Simulation summary

Calculations on a gallium-on-germanium substitution (Ga_Ge) (3-fold site) in Ge2Pd6Si (P-6) (dopant: Ga, 16.7%) with GGA-PBEsol yield a cell length a of 6.596 Å, a c-axis length of 3.469 Å, a doped-site bond distance d_avg, averaged over the 3 nearest neighbours of 2.457 Å and a lattice volume change on a per-atom basis of 0.008 %.
With GGA-PBEsol, we obtain for a selenium-on-bromine substitution (Se_Br) (site 3 of 3) in monoclinic potassium hexabromostannate (dopant: Se, 4.17%) a total magnetic moment per cell of 1.001 Bohr magnetons and a largest on-site spin moment of 0.450 Bohr magnetons.
With r²SCAN, we obtain for AsGa2In2P3 (Amm2) a cell length a of 4.046 Å, a b lattice parameter of 8.064 Å, a c-axis length of 11.53 Å, a calculated density of 4.741 g/cc, a mean NN distance of 2.438 Å and a mean Ga–neighbor distance (4 nearest neighbors) of 2.413 Å.
With SevenNet-0 (machine-learned potential), we obtain for the (110) surface of IrNiSi2 (Pmc21) (8.7 Å film) a γ_surf of 1.0 J/m^2.